Calculated properties

Calculations on Zn on Al's site next to Zn on Al's site in wurtzite AlN in P63mc (charge +1, spin 3/2, about Cs symmetry, nucleus: N with 3 Al at 1.87 to 1.91 Å and 1 Zn at 1.98 Å, 3.26 Å from the atom with the most spin, mean of 2 alike) with PBEsol on HSE06 geometries yield an a_iso(¹⁴N) of 2.03 MHz, a dipolar hyperfine coupling T of ¹⁴N (A∥ = A_iso + 2T) of 2.96 MHz, a ¹⁴N NQCC of 1.98 MHz and a local spin population from Voronoi analysis of 0.225 electrons.